- oxygen vacancy, low-density amorphous InGaZnO4, 5.53 g/cc, simulation cell of 168 atoms, sample ID 4, Fermi level at the conduction band bottom, energies vs. ½O2: HSE06 (remark: a learned potential made the glass; not checked against measurements; corrected for the glass's own relaxation) min. E_f over sites (charge state +2) 2.64 eV
- Y dopant on the Hf site at the 180° (100) domain wall in orthorhombic Pca2_1 HfO2, tetragonal mode preserved across the wall, polar layers in registry, charge state -1, defect at (0.5, 0, 0.5) in the nonpolar parent cell, one defect per 51 Å² of wall: r2SCAN on r2SCAN+rVV10 geometries (remark: not checked against measurements; uncorrected for its images' field, which can attract the wall) absolute difference in defect energy between the two domains 0.002 eV
- fluorinated anatase TiO2(101), with 5.2 terminal F and 5.2 bridging F per nm², band of the Ti-F stretch of F bonded to Ti (one mode per cell), 1.2 nm² surface cell: PBEsol (remark: such values missed their lab check in r2SCAN+rVV10) band position (harmonic approximation) 773 cm^-1
- 180° domain wall parallel to (21-30) in InN (wurtzite, P6_3mc), IDB* inversion domain boundary, kinks every 2½ unit cells, wall step by motion of these kinks: r2SCAN+rVV10 (remark: this method missed its lab check; one structure has almost no gap) expansion perpendicular to the domain wall 7 pm